Simulation summary

crystal  system  method  remark  result
amorphous SiO2  reaction Si-O + CH3OH → Si-OCH3 + H-O of one molecule with one Si-O bond, at the bond with the lowest transition state found  r2SCAN+rVV10  barely checked against measurements; a learned potential made the glass; probably about 0.2 eV too low, to judge by coupled cluster on molecules  E_act with respect to the molecule's most favorable state next to the bond 0.51 eV
Si(100)-(2×1), with one H on each dimer atom  reaction Si-H* + GeCl4 → Si-Cl* + GeHCl3, 1.18 nm² cell  r2SCAN+rVV10  this method missed its lab check on barriers  reaction barrier from the adsorbed state 1.37 eV; apparent barrier (transition state vs. separated reactants) 1.04 eV
(2×1)-reconstructed Si0.5Ge0.5(100) surface with each dimer atom terminated by one hydrogen atom  etch step (*Si)2SiH2 + H(g) → (*Si)SiH3 + *Si• (H• breaking the Si-Si back bond; once the site has reacted with 1 H2), at a site with one Si that starts bonded to H at 1.49, H at 1.49, Si at 2.35 and Si at 2.35 Å, whose 2.35 Å bond breaks, 1.22 nm² cell  r2SCAN+rVV10  this method missed its lab check on barriers; for an etchant aimed at that atom, though a free one may go elsewhere; no saddle was found; one random arrangement of the alloy; semilocal DFT tends to lower or remove radicals' barriers  ΔE‡ relative to the initial state of the path 0.00 eV
amorphous Al2O3 network  reaction Al-O + HBr → Al-Br + H-O of one molecule with one Al-O bond, a single typical 1.74 Å bond between the attacked Al (bound to 4 O) and the leaving O (bound to 3 Al, angles to the bond 114° and 116°)  r2SCAN on r2SCAN+rVV10 geometries  barely checked against measurements; a learned potential made the glass; other bonds change too; probably about 0.2 eV too low, to judge by coupled cluster on molecules; the search is unsure in glasses with a metal; the highest of 2 saddles; includes the molecule's move from another atom, where it may react more easily; the attacked bond doesn't fully break; a higher saddle may lie on the way; the search may have missed a lower form  E_act with respect to the molecule's most favorable state next to the bond 1.12 eV